First-principles data

Task: estimate the HISS result for a Si vacancy with added 2 H near the interface of Si2N2O on Si(001) (d_int = 3.5 Å (in Si, from interface #1)) (remark: one site in one model; shallow levels aren't counted; includes a wider rearrangement of the stack; a broken-symmetry spin state).
Answer: stable charge with the Fermi level at the VBM of Si 1 e and stable charge with the Fermi level at the CBM of Si 0.00 e

Q: What does TASK give for N-for-Si substitution near the SiO2/Si(001) interface (1.5 Å from interface 2 into the Si, bonds to 2 O and 2 Si) (remark: one site in one model; shallow levels aren't counted; a nearby site is lower; a lower state of another sort isn't counted; includes a wider rearrangement of the stack; its rebonding leaves an atom further out short of a bond)?
A: The stable charge with the Fermi level at the VBM of Si is 0.00 e and the stable charge with the Fermi level at the CBM of Si is -1 e.

Q: What does TASK give for an N dangling bond (backed by two Si) near the interface of Si3N4 on Si(001) (d_int = 0.6 Å (in Si, from interface #1)) (remark: one site in one model; shallow levels aren't counted)?
A: The stable charge with the Fermi level at the VBM of Si is 0.00 e and the stable charge with the Fermi level at the CBM of Si is -1 e.

Task: estimate the HISS result for C_Si + H near the Si4O5N2/Si(001) interface (d_int = 3.5 Å (in Si, from interface #1)) (remark: one site in one model; shallow levels aren't counted).
Answer: stable charge with the Fermi level at the VBM of Si 1 e and stable charge with the Fermi level at the CBM of Si -1 e

Q: What does r2SCAN give for (Si2O)≡Si• + S near the interface of HfO2/SiO2 on Si(001) (distance from interface 4 0.5 Å, within Si, underside (001) face adjoining SiO2) (remark: one site in one model; shallow levels aren't counted; a lower structure may be missing; the passivant also bonds to other atoms; its rebonding leaves an atom further out short of a bond; its depth differs with its charge)?
A: The stable charge with the Fermi level at the VBM of Si is 0.00 e and the stable charge with the Fermi level at the CBM of Si is -1 e.

Task: estimate the HISS result for interstitial H near the interfaces of ZrO2 over SiO2 on Si(001) (2.7 Å inside a-SiO2, from interface 3, the second interface of SiO2 with ZrO2, bonded to 1 O in the +1 charge state and to 1 Si in the -1 state) (remark: one site in one model; shallow levels aren't counted).
Answer: stable charge with the Fermi level at the VBM of Si 1 e and stable charge with the Fermi level at the CBM of Si -1 e

Task: estimate the HISS result for an O vacancy decorated with 2 H atoms in the interfacial region of HfO2 on Si(001) (interface 1 (upper Si(001) against HfO2) + 6.5 Å into a-HfO2) (remark: one site in one model; shallow levels aren't counted).
Answer: stable charge with the Fermi level at the VBM of Si 2 e and stable charge with the Fermi level at the CBM of Si 0.00 e

Q: What does HSE06 give for interstitial oxygen near the Al2O3/Si(001) heterointerface (0.5 Å into the amorphous Al2O3 from interface 2, the lower (001) face of Si against Al2O3, bonded to 2 Si at charge 0, bonded to 3 Al at charge -2) (remark: one site in one model; shallow levels aren't counted; includes a wider rearrangement of the stack; the defect moves or rebonds away from this site; its depth differs with its charge)?
A: The stable charge with the Fermi level at the VBM of Si is 0.00 e and the stable charge with the Fermi level at the CBM of Si is -2 e.